reaction Ru(CH2CHCHCH2)(PhEt)* → Ru(CH2CHCHCH2)* + PhEt* on Ru(10-15) precovered with 5.9 CO per nm², 1.69 nm² cell, PhEt: ethylbenzene
functional: harmonic transition-state theory on RPBE//rev-vdW-DF2
remark: an adsorbed state may be short-lived; the saddle is mainly another motion than the bond's breaking; may be too fast, as any rise to the separated fragments isn't counted
log10 of the forward rate constant in s⁻¹ (200 °C): 10.5
log10 of the forward rate constant in s⁻¹ (300 °C): 10.7
log10 of the forward rate constant in s⁻¹ (400 °C): 10.9

ALD surface step RhCl(CO)2* + Al* → Rh(CO)2* + AlCl* on Rh(111) with 11.9 nm⁻² of preadsorbed Al, 1.01 nm² cell
functional: harmonic transition-state theory on r2SCAN+rVV10//rev-vdW-DF2
remark: the same calculation in rev-vdW-DF2 missed its lab check on clean surfaces' barriers; a bond is so stretched that an adsorbate may be little more than its pieces; an adsorbed state may be short-lived; it may split as it lands; the surface itself rearranges; the layer rearranges into a higher form than its reference, and a lower one may exist; the search may have missed a lower arrangement of the layer; the barrier may be too low, as DFT didn't follow the whole path; no saddle, as the path falls straight to the products; the slab's lower magnetic state isn't used; may be too fast, as any rise to the separated fragments isn't counted
log10 of the forward rate constant in s⁻¹ (200 °C, per site at unit coverages): 13.0
log10 of the forward rate constant in s⁻¹ (300 °C, per site at unit coverages): 13.1
log10 of the forward rate constant in s⁻¹ (400 °C, per site at unit coverages): 13.1

reaction Ir(MeCp)(cod)* → Ir(MeCp)* + cod* on Ir(211) precovered with 7.7 CO per nm², 1.82 nm² cell, cod: 1,5-cyclooctadiene
functional: harmonic transition-state theory on r2SCAN+rVV10//rev-vdW-DF2
remark: the same calculation in rev-vdW-DF2 missed its lab check on clean surfaces' barriers; a lower path may have been missed; DFT didn't follow the whole path; may be too fast, as any rise to the separated fragments isn't counted
log10 of the forward rate constant in s⁻¹ (200 °C): -0.8
log10 of the forward rate constant in s⁻¹ (300 °C): 1.6
log10 of the forward rate constant in s⁻¹ (400 °C): 3.2
log10 of the reaction probability per collision from the gas (300 °C, if the layer doesn't block it): -1.4

CH3OH(a) → CH2OH(a) + H(a) on the Mo(110) surface with a preadsorbed oxygen density of 8.0 atoms/nm², 1.12 nm² cell
functional: harmonic transition-state theory on rev-vdW-DF2
remark: this method missed its lab check on clean surfaces' barriers
log10 of the forward rate constant in s⁻¹ (200 °C): 1.7
log10 of the forward rate constant in s⁻¹ (300 °C): 3.5
log10 of the forward rate constant in s⁻¹ (400 °C): 4.8
log10 of the backward rate constant in s⁻¹ (300 °C, per site at unit coverages): 3.1

the reaction AlClF* → AlCl* + F* on Al/Ru-terminated RuAl(110)
functional: harmonic transition-state theory on rev-vdW-DF2
remark: this method missed its lab check on barriers
log10 of the forward rate constant in s⁻¹ (200 °C): 6.4
log10 of the forward rate constant in s⁻¹ (300 °C): 7.5
log10 of the forward rate constant in s⁻¹ (400 °C): 8.3
log10 of the backward rate constant in s⁻¹ (300 °C, per site at unit coverages): 12.4

bond scission of adsorbed CCHCH2CHCCHCHC that gives CCHCHCHCCHCHC* and H* on platinum (111)
functional: harmonic transition-state theory on RPBE//rev-vdW-DF2
log10 of the forward rate constant in s⁻¹ (200 °C): 2.5
log10 of the forward rate constant in s⁻¹ (300 °C): 4.4
log10 of the forward rate constant in s⁻¹ (400 °C): 5.7
log10 of the backward rate constant in s⁻¹ (300 °C, per site at unit coverages): 5.2

reaction Cu(P(CH3)3)(acac)* → Cu(P(CH3)3)* + acac* on Al/Cu-terminated η2-CuAl(001) (axes b < c < a), acac: acetylacetonate
functional: harmonic transition-state theory on RPBE//rev-vdW-DF2
log10 of the forward rate constant in s⁻¹ (200 °C): 11.5
log10 of the forward rate constant in s⁻¹ (300 °C): 11.7
log10 of the forward rate constant in s⁻¹ (400 °C): 11.8
log10 of the backward rate constant in s⁻¹ (300 °C, per site at unit coverages): 3.3
log10 of the reaction probability per collision from the gas (300 °C): 0.0

reaction Al(C2H5)* → Al* + C2H5* on Al-terminated D023-ZrAl3(110)
functional: harmonic transition-state theory on optB88-vdW//rev-vdW-DF2
remark: the same calculation in rev-vdW-DF2 missed its lab check on barriers
log10 of the forward rate constant in s⁻¹ (200 °C): 4.4
log10 of the forward rate constant in s⁻¹ (300 °C): 5.8
log10 of the forward rate constant in s⁻¹ (400 °C): 6.8
log10 of the backward rate constant in s⁻¹ (300 °C, per site at unit coverages): 6.4

elementary step CH2OH* → CHOH* + H* on the Al/Cu-terminated θ-CuAl2(101) surface
functional: harmonic transition-state theory on optB88-vdW//rev-vdW-DF2
remark: the same calculation in rev-vdW-DF2 missed its lab check on barriers
log10 of the forward rate constant in s⁻¹ (200 °C): -1.3
log10 of the forward rate constant in s⁻¹ (300 °C): 1.1
log10 of the forward rate constant in s⁻¹ (400 °C): 2.8
log10 of the backward rate constant in s⁻¹ (300 °C, per site at unit coverages): 5.6